Computed values

| compound | symmetry | functional | magnetization M [Bohr magnetons per atom] |
|---|---|---|---|
| O5Pb2Zr | P2_1 | r²SCAN+rVV10 | 0.00 |